AMSET (r2SCAN's bands fitted to HSE06's, without spin-orbit coupling) gives BeO2Zn (I-42d) (temperature: 300, bands: hse06, carriers: electrons, doping: 19) an n-type Seebeck coefficient S (10¹⁹ cm⁻³, 300 K, AMSET) of -157 uV/K, a maximum n-type power factor at room temperature (AMSET) of 3.9 μW/(cm K²), an AMSET power factor at room temperature and optimal electron doping along the most favourable axis of 4.0 μW/(cm K²), an AMSET peak σS² along the most favourable axis divided by σS² along the least favourable axis at equal n-type doping and 300 K of 1.1 and a zT_max (n-type, 300 K, assumed κ_lat) of 0.11. AMSET (r2SCAN's bands fitted to HSE06's, without spin-orbit coupling) predicts that LiNbO3-type zinc metastannate (temperature: 300, bands: hse06, carriers: electrons, doping: 19) has an n-type Seebeck coefficient S (10¹⁹ cm⁻³, 300 K, AMSET) of -107 uV/K, a maximum n-type power factor at room temperature (AMSET) of 3.3 μW/(cm K²), an AMSET power factor at room temperature and optimal electron doping along the most favourable axis of 3.3 μW/(cm K²), an AMSET peak σS² along the most favourable axis divided by σS² along the least favourable axis at equal n-type doping and 300 K of 1.0 and a zT_max (n-type, 300 K, assumed κ_lat) of 0.09. AMSET without the carriers' screening of phonons (r2SCAN's bands fitted to HSE06's, with spin-orbit coupling) gives In2Se4Te (C2/m) (temperature: 300, bands: hse06, carriers: electrons, doping: 19) an n-type Seebeck coefficient S (10¹⁹ cm⁻³, 300 K, AMSET) of -189 uV/K, a maximum n-type power factor at room temperature (AMSET) of 3.5 μW/(cm K²), an AMSET power factor at room temperature and optimal electron doping along the most favourable axis of 7.6 μW/(cm K²), an AMSET peak σS² along the most favourable axis divided by σS² along the least favourable axis at equal n-type doping and 300 K of 6.3 and a zT_max (n-type, 300 K, assumed κ_lat) of 0.09. AMSET without the carriers' screening of phonons (r2SCAN's bands fitted to HSE06's, with spin-orbit coupling) predicts that rhombohedral Bi2Te3 (R-3m) has an n-type Seebeck coefficient S (10¹⁹ cm⁻³, 300 K, AMSET) of -177 uV/K, a polar optical phonon scattering rate of electrons in the pure crystal at room temperature of 33.7 per ps and a ratio of POP to total scattering rate for electrons in the pristine crystal at room temperature of 92 %. AMSET without the carriers' screening of phonons (r2SCAN's bands fitted to HSE06's, without spin-orbit coupling) predicts that Bi2In4Se9 (P-3c1) (temperature: 300, bands: hse06, carriers: electrons, doping: 19) has an n-type Seebeck coefficient S (10¹⁹ cm⁻³, 300 K, AMSET) of -130 uV/K, a maximum n-type power factor at room temperature (AMSET) of 3.0 μW/(cm K²), an AMSET power factor at room temperature and optimal electron doping along the most favourable axis of 4.4 μW/(cm K²), an AMSET peak σS² along the most favourable axis divided by σS² along the least favourable axis at equal n-type doping and 300 K of 11.9 and a zT_max (n-type, 300 K, assumed κ_lat) of 0.08. AMSET (r2SCAN's bands fitted to HSE06's, with spin-orbit coupling) predicts that Cu2MgSiTe4 (I-42m) (temperature: 300, bands: hse06, carriers: electrons, doping: 19) has an n-type Seebeck coefficient S (10¹⁹ cm⁻³, 300 K, AMSET) of -251 uV/K, a maximum n-type power factor at room temperature (AMSET) of 22.0 μW/(cm K²), an AMSET power factor at room temperature and optimal electron doping along the most favourable axis of 24.8 μW/(cm K²), an AMSET peak σS² along the most favourable axis divided by σS² along the least favourable axis at equal n-type doping and 300 K of 1.5 and a zT_max (n-type, 300 K, assumed κ_lat) of 0.51.